Simulation summary

Holes in strontium indium arsenide SrInAs (space group Pnma, No. 62) was studied in r2SCAN with spin–orbit coupling (remark: The undoped crystal's own electrons and holes change the coefficient by 10 μV/K or more up to 10²⁰ per cm³ at 300 K, up to 10²⁰ at 600 K and up to 10²⁰ at 900 K, and the second set's often at heavier doping and lower temperature too. Those values, of which some even have their sign reversed, hang on the overlap, and on giving electrons and holes the same relaxation time. r2SCAN can close a real gap. HSE06 gives these bands no gap), where its thermopower at 900 K for a doping level of 1e+19 cm⁻³ equals -1 μV/K.

Holes in ruthenium boride Ru$_2$B$_3$ (space group P6$_3$/mmc, No. 194) was studied in r2SCAN with spin–orbit coupling (remark: The undoped crystal's own electrons and holes change the coefficient by 10 μV/K or more up to 10²¹ per cm³ at 300 K, up to 10²¹ at 600 K and up to 10²¹ at 900 K, and the second set's often at heavier doping and lower temperature too. Those values hang on the overlap, and on giving electrons and holes the same relaxation time. r2SCAN can close a real gap), where its thermopower at 900 K for a doping level of 1e+18 cm⁻³ equals 6 μV/K, its thermopower at 900 K for a doping level of 1e+19 cm⁻³ equals 6 μV/K, its thermopower at 900 K for a doping level of 1e+20 cm⁻³ equals 6 μV/K and its thermopower at 900 K for a doping level of 1e+21 cm⁻³ equals 6 μV/K.

Electrons in MoAl5 (space group P6322) was studied in r2SCAN with spin–orbit coupling (remark: The undoped crystal's own electrons and holes change the coefficient by 10 μV/K or more up to 10²¹ per cm³ at 300 K, up to 10²¹ at 600 K and up to 10²¹ at 900 K, and the second set's often at heavier doping and lower temperature too. Those values hang on the overlap, and on giving electrons and holes the same relaxation time. HSE06 gives these bands no gap), where its thermopower at 900 K for a doping level of 1e+18 cm⁻³ equals -2 μV/K and its thermopower at 900 K for a doping level of 1e+19 cm⁻³ equals -2 μV/K.

Within HSE06 with spin–orbit coupling, conduction electrons in lanthanum indium fluoride LaInF$_6$ (space group Fm$\bar{3}$m, No. 225) is found to have a thermopower at 900 K for a doping level of 1e+18 cm⁻³ of -589 μV/K, a thermopower at 900 K for a doping level of 1e+19 cm⁻³ of -391 μV/K, a thermopower at 900 K for a doping level of 1e+20 cm⁻³ of -202 μV/K and a thermopower at 900 K for a doping level of 1e+21 cm⁻³ of -66 μV/K.

Within r2SCAN with spin–orbit coupling, electrons in Sr3In4Pb (space group Cmcm) (remark: The undoped crystal's own electrons and holes change the coefficient by 10 μV/K or more up to 10²¹ per cm³ at 300 K, up to 10²¹ at 600 K and up to 10²¹ at 900 K, and the second set's often at heavier doping and lower temperature too. Those values, of which some even have their sign reversed, hang on the overlap, and on giving electrons and holes the same relaxation time. r2SCAN can close a real gap. HSE06 gives these bands no gap) is found to have a thermopower at 900 K for a doping level of 1e+18 cm⁻³ of 3 μV/K, a thermopower at 900 K for a doping level of 1e+19 cm⁻³ of 3 μV/K and a thermopower at 900 K for a doping level of 1e+20 cm⁻³ of 1 μV/K.

Within r2SCAN with spin–orbit coupling, holes in hexagonal GeSb$_4$Te$_7$ (remark: The undoped crystal's own electrons and holes change the coefficient by 10 μV/K or more up to 10¹⁸ per cm³ at 300 K, up to 10¹⁹ at 600 K and up to 10²⁰ at 900 K, and the second set's often at heavier doping and lower temperature too. Those values hang on the gap, and on giving electrons and holes the same relaxation time. r2SCAN usually makes a gap too narrow. HSE06 gives these bands a gap of 0.10 eV) is found to have a thermopower at 900 K for a doping level of 1e+18 cm⁻³ of 64 μV/K and a thermopower at 900 K for a doping level of 1e+19 cm⁻³ of 100 μV/K.

Electrons in NaYO2 (space group C2/c) was studied in HSE06 with spin–orbit coupling, where its thermopower at 900 K for a doping level of 1e+18 cm⁻³ equals -651 μV/K, its thermopower at 900 K for a doping level of 1e+19 cm⁻³ equals -455 μV/K, its thermopower at 900 K for a doping level of 1e+20 cm⁻³ equals -276 μV/K and its thermopower at 900 K for a doping level of 1e+21 cm⁻³ equals -134 μV/K.

Holes in Cs$_2$UO$_2$Cl$_4$ (space group C2/m, No. 12) was studied in HSE06 with spin–orbit coupling (remark: The holes are so heavy that they may hop rather than move in bands, which the calculation assumes), where its thermopower at 900 K for a doping level of 1e+18 cm⁻³ equals 831 μV/K, its thermopower at 900 K for a doping level of 1e+19 cm⁻³ equals 632 μV/K, its thermopower at 900 K for a doping level of 1e+20 cm⁻³ equals 434 μV/K and its thermopower at 900 K for a doping level of 1e+21 cm⁻³ equals 236 μV/K.

Holes in Li4Ba3Sb4 (space group Immm) was studied in r2SCAN with spin–orbit coupling (remark: The undoped crystal's own electrons and holes change the coefficient by 10 μV/K or more up to 10²⁰ per cm³ at 300 K, up to 10²⁰ at 600 K and up to 10²⁰ at 900 K, and the second set's often at heavier doping and lower temperature too. Those values, of which some even have their sign reversed, hang on the overlap, and on giving electrons and holes the same relaxation time. r2SCAN can close a real gap. HSE06 gives these bands a gap of 0.02 eV), where its thermopower at 900 K for a doping level of 1e+19 cm⁻³ equals 0 μV/K.

Within r2SCAN with spin–orbit coupling, electrons in BaCu4As2 (space group R-3m) (remark: The undoped crystal's own electrons and holes change the coefficient by 10 μV/K or more up to 10²¹ per cm³ at 300 K, up to 10²¹ at 600 K and up to 10²¹ at 900 K, and the second set's often at heavier doping and lower temperature too. Those values hang on the overlap, and on giving electrons and holes the same relaxation time. r2SCAN can close a real gap) is found to have a thermopower at 900 K for a doping level of 1e+18 cm⁻³ of -4 μV/K, a thermopower at 900 K for a doping level of 1e+19 cm⁻³ of -4 μV/K and a thermopower at 900 K for a doping level of 1e+20 cm⁻³ of -5 μV/K.

Within HSE06 with spin–orbit coupling, holes in WMo$_3$Te$_2$Se$_6$ (space group P3m1, No. 156) is found to have a thermopower at 900 K for a doping level of 1e+18 cm⁻³ of 16 μV/K.

Conduction electrons in TlHP$_2$O$_7$ (space group P2$_1$/c, No. 14) was studied in r2SCAN with spin–orbit coupling, where its thermopower at 900 K for a doping level of 1e+21 cm⁻³ equals -47 μV/K.